First-principles data

According to HSE06 on r²SCAN geometries, an H that isn't a hydroxyl's at an O vacancy holding one H (charge 0; with one electron trapped on metals) in a-Ga-Zn-O (cation ratio Ga:Zn = 2:1) (remark: not checked against measurements; a learned potential made the glass; such forms are almost never the stable ones; some sites may ionize in a larger cell; some sites aren't minima in HSE06) has an isotropic ¹H hyperfine coupling (mean over the 14 sites where it's bonded to 1 Ga and 1 Zn) of 49 MHz.
According to HSE06 on r²SCAN geometries, an H atom (neighbours Zn at 1.72 Å (which has 3 O), In at 1.99 Å (5 O); nearest O at 2.60 and 2.85 Å) at an O vacancy holding one H (charge 0; as H on metal; the missing O was bonded to 3 In and 1 Zn; nearest metals Zn at 1.8 Å, In at 2.2 Å, In at 2.4 Å, In at 2.4 Å and Ga at 3.7 Å) in InGaZnO₄ (amorphous) (remark: not checked against measurements; a learned potential made the glass; it may ionize in a larger cell; this form is never the stable one in HSE06) has an isotropic ¹H hyperfine coupling of 89 MHz, a principal ¹H hyperfine value (smallest in size) of 83.0 MHz, a principal ¹H hyperfine value (middle in size) of 84.0 MHz and a principal ¹H hyperfine value (largest in size) of 101 MHz.
According to r2SCAN meta-GGA, an H atom (neighbours Ga at 1.65 Å (which has 3 O), In at 1.95 Å (5 O); nearest O at 2.58 and 2.62 Å) at an O vacancy with one H 3.0 Å away (charge 0; as H on metal; the missing O was bonded to 2 In, 1 Ga and 1 Zn; the metals nearest to the vacant site are In at 1.9 Å, In at 2.0 Å, In at 2.6 Å, In at 2.9 Å and In at 3.4 Å) in a-In–Ga–Zn–O with cation ratio In:Ga:Zn = 2:3:1 (remark: not checked against measurements; a learned potential made the glass; the structure isn't a minimum in HSE06; this form is never the stable one in HSE06) has an isotropic ¹H hyperfine coupling of 15.4 MHz, a principal ¹H hyperfine value (smallest in size) of 13.8 MHz, a principal ¹H hyperfine value (middle in size) of 14.4 MHz and a principal ¹H hyperfine value (largest in size) of 18.1 MHz.
According to r2SCAN meta-GGA, an H atom (neighbours Ga at 1.67 Å (which has 4 O), Zn at 1.75 Å (3 O); nearest O at 2.75 and 2.92 Å) at an O vacancy holding one H (charge 0; as H on metal; the missing O was bonded to 2 Ga and 1 Zn; nearest metals Zn at 1.7 Å, Ga at 2.1 Å, Ga at 2.1 Å, Ga at 3.4 Å and Zn at 3.4 Å) in a-Ga-Zn-O (cation ratio Ga:Zn = 1:2) (remark: not checked against measurements; a learned potential made the glass; it may ionize in a larger cell; this form is never the stable one in HSE06) has an isotropic ¹H hyperfine coupling of 54.5 MHz, a principal ¹H hyperfine value (smallest in size) of 46.1 MHz, a principal ¹H hyperfine value (middle in size) of 47.5 MHz and a principal ¹H hyperfine value (largest in size) of 69.8 MHz.
At the r2SCAN meta-GGA level, an H atom (neighbours Ga at 1.54 Å (which has 3 O), Ga at 1.93 Å (4 O); nearest O at 2.38 and 2.50 Å) at an O vacancy with one H 2.9 Å away (charge 0; as H on metal; the missing O was bonded to 3 Ga; the metals nearest to the vacant site are Ga at 1.4 Å, Ga at 1.8 Å, Ga at 2.6 Å, Ga at 3.4 Å and Ga at 3.5 Å) in Ga₂O₃ (amorphous) (remark: not checked against measurements; a learned potential made the glass; this form is never the stable one in HSE06) shows an isotropic ¹H hyperfine coupling of 2.8 MHz, a principal ¹H hyperfine value (smallest in size) of 1.2 MHz, a principal ¹H hyperfine value (middle in size) of 1.6 MHz and a principal ¹H hyperfine value (largest in size) of 5.5 MHz.